r2SCAN+rVV10 gives AsSe (arsenic monoselenide) in Pmma an average net Bader charge per As atom of 0.37 e and an average net Bader charge per Se atom of -0.37 e.

r²SCAN predicts that SnLaF₇ in P2₁ has an average net Bader charge per La atom of 2.44 e, an average net Bader charge per Sn atom of 2.88 e and an average net Bader charge per F atom of -0.76 e.

r²SCAN predicts that AmYbO₄ in R3̄m has an average net Bader charge per Yb atom of 2.19 e, an average net Bader charge per Am atom of 2.47 e and an average net Bader charge per O atom of -1.16 e.

r²SCAN gives FrLuF4 in C2/c an average net Bader charge per Fr atom of 0.95 e, an average net Bader charge per Lu atom of 2.33 e and an average net Bader charge per F atom of -0.82 e.

r2SCAN+rVV10 gives PuTh₂Tl₃Te₆ in C2/m an average net Bader charge per Tl atom of 0.49 e, an average net Bader charge per Th atom of 1.89 e, an average net Bader charge per Pu atom of 1.37 e and an average net Bader charge per Te atom of -1.10 e.

r²SCAN predicts that CaNiCuGe2 in I-4m2 has an average net Bader charge per Ca atom of 1.41 e, an average net Bader charge per Ni atom of -0.29 e, an average net Bader charge per Cu atom of -0.16 e and an average net Bader charge per Ge atom of -0.48 e.

r²SCAN predicts that BaMgAu2 in Pnma has an average net Bader charge per Ba atom of 1.32 e, an average net Bader charge per Mg atom of 1.49 e and an average net Bader charge per Au atom of -1.41 e.

r²SCAN predicts that antiperovskite AlTb₃C has an average net Bader charge per Tb atom of 1.43 e, an average net Bader charge per Al atom of -2.09 e and an average net Bader charge per C atom of -2.19 e.

r²SCAN gives CaB3O4(OH)3·H2O in P21 an average net Bader charge per Ca atom of 1.68 e, an average net Bader charge per H atom of 0.62 e, an average net Bader charge per B atom of 2.43 e and an average net Bader charge per O atom of -1.51 e.

r2SCAN+rVV10 predicts that DyK₂SbTe₄ in P2/m has an average net Bader charge per K atom of 0.79 e, an average net Bader charge per Dy atom of 1.79 e, an average net Bader charge per Sb atom of 0.76 e and an average net Bader charge per Te atom of -1.03 e.

r²SCAN gives Ti2GaC MAX phase in P63/mmc an average net Bader charge per Ti atom of 1.52 e, an average net Bader charge per Ga atom of -0.96 e and an average net Bader charge per C atom of -2.07 e.

r²SCAN predicts that Hf₂AgNa₃Se₆ in C2/m has an average net Bader charge per Na atom of 0.86 e, an average net Bader charge per Ag atom of 0.42 e, an average net Bader charge per Hf atom of 2.15 e and an average net Bader charge per Se atom of -1.22 e.